Simulation summary

Formula  Symmetry  Method  Elastic shear modulus [GPa]  E-modulus [GPa]
N3 Nb2 Sc1  R-3m  r2SCAN  210  509